DFT results

Sc2Hf5NbN8 [#139], (001) face, sites: 2 / RPA, on RPBE's structures / RPA adsorption energy of CO: -1.20 eV
Ag2Au7Al3O6 [C2/m], (001) surface, sites: 2 / RPA, on RPBE's structures / RPA adsorption energy of CO: -2.76 eV
NiAs-type IrSn [#194], (10-10) face, sites: 2 / RPA, on RPBE's structures / RPA adsorption energy of CO: -1.47 eV
TaZn2Al [#123], (111) face, sites: 2 / RPA, on RPBE's structures / RPA adsorption energy of CO: -1.89 eV
TiRh3Zn2 [P4/nmm], (001) surface, sites: 2 / RPA, on RPBE's structures / RPA adsorption energy of CO: -1.53 eV
Rh3Cu [#129], (001) face, sites: 2 / RPA, on RPBE's structures / RPA adsorption energy of CO: -0.75 eV
HfTi3N2 [Amm2], (010) surface / RPA, on RPBE's structures / RPA adsorption energy of CO: -2.12 eV
ordered GeSe0.75S0.25 [#2], (001) face, sites: 1 / the study of adsorption in the RPA (on RPBE's orbitals and r²SCAN+rVV10's structures) / RPA adsorption energy of CO: -0.04 eV
NbZn2Al [#131], (111) face / RPA, on RPBE's structures / RPA adsorption energy of CO: -2.06 eV
Nb2CCl2 MXene [#164], (0001) face / RPA, on RPBE's structures / RPA adsorption energy of CO: -0.04 eV
RhIn2 [P4/mmm], (100) surface, sites: 2 / RPA, on RPBE's structures / RPA adsorption energy of CO: -0.94 eV
TiTaAl2 [#123], (100) face, sites: 2 / RPA, on RPBE's structures / RPA adsorption energy of CO: -1.55 eV
Ni3GeTe2 [P63/mmc], (0001) surface, sites: 2 / RPA, on RPBE's structures / RPA adsorption energy of CO: -0.06 eV
cuprite (copper(I) oxide), (111) face, sites: 1 / the study of adsorption in the RPA (on RPBE's orbitals and r²SCAN's structures) / RPA adsorption energy of CO: -1.21 eV / RPA adsorption energy of H2O: -1.01 eV / random-phase approximation (RPA) relative adsorption energy ΔEad(CO) − ΔEad(H2O): -0.20 eV
ordered Hf0.5Ti0.5NbC2 [#10], (111) face, sites: 2 / RPA, on RPBE's structures / RPA adsorption energy of CO: -0.52 eV
Zr5Ir3Au7 [#63], (001) face / RPA, on RPBE's structures / RPA adsorption energy of CO: -1.67 eV